{"formula": "ordered Cd0.8Hg0.2O", "sg": "C2/m", "case": "substitutional S impurity at the O site (next to 6 Cd), 1 out of 15", "xc": "DFT (PBEsol)", "density of electronic states g(E) within roughly 0.4 eV on either side of the Fermi level [states/eV per atom]": 0.298}
{"formula": "MgLaSb2", "sg": "P4/nmm", "xc": "DFT (PBEsol)", "density of electronic states g(E) within roughly 0.4 eV on either side of the Fermi level [states/eV per atom]": 0.456}
{"formula": "Sc6Pb2S", "sg": "P-3m1", "xc": "DFT (r2SCAN)", "density of electronic states g(E) within roughly 0.4 eV on either side of the Fermi level [states/eV per atom]": 1.069}
{"formula": "ZrMoAl6", "sg": "P4/mmm", "case": "substitutional Y impurity at the Zr site, 1 out of 4", "xc": "r2SCAN+SOC", "density of electronic states g(E) within roughly 0.4 eV on either side of the Fermi level [states/eV per atom]": 0.331}
{"formula": "Au4Ag3Al", "sg": "P4/mmm", "xc": "DFT (PBEsol)", "density of electronic states g(E) within roughly 0.4 eV on either side of the Fermi level [states/eV per atom]": 0.268}
{"formula": "SrCoRuGe2", "sg": "I-4m2", "xc": "DFT (LDA)", "density of electronic states g(E) within roughly 0.4 eV on either side of the Fermi level [states/eV per atom]": 0.535}
{"formula": "TiVInC", "sg": "P6_3mc", "case": "neutral vacant In site, calculated in a cell of 32 atoms", "xc": "DFT (r2SCAN)", "remark": "doubtful: the cells may be in different spin or electronic states, so their differences needn't come from the stated change", "density of electronic states g(E) within roughly 0.4 eV on either side of the Fermi level [states/eV per atom]": 0.512, "net spin magnetic moment per cell [μ_B]": 5.415}
{"formula": "TaSe3", "sg": "P2_1/m", "case": "substitutional Mg impurity at the Ta site (site 2 of 2), 1 out of 8", "xc": "rVV10", "density of electronic states g(E) within roughly 0.4 eV on either side of the Fermi level [states/eV per atom]": 0.314}